First-principles data

Calculations on Ge-substituted InAlP2 (P-4m2, 6.25% of Al atoms replaced, dopant density 6.8×10²⁰ cm⁻³) (chemically ordered alloy, periodic neutral impurities, r2SCAN lattice of the undoped host, spin-orbit coupling neglected) with TASK on r2SCAN geometries (remark: not checked against measurements) yield a theoretical mean energy of the minority-spin Ge s level in the gap (above the valence band edge) of 2.30 eV, a theoretical bottom of the minority-spin Ge s level in the gap (above the valence band edge) of 2.17 eV, a theoretical top of the minority-spin Ge s level in the gap (above the valence band edge) of 2.38 eV, a filling of the minority-spin Ge s level in the gap of 0.0 % and a share on Ge of the minority-spin Ge s level in the gap of 30 %.